| Formula | Space group | Theory | Magnetization M [Bohr magnetons per atom] |
|---|---|---|---|
| LiCuMg6O8 | #225 | HSE | 0.00 |
| CuAlSi2N4 | #82 | r²SCAN | 0.00 |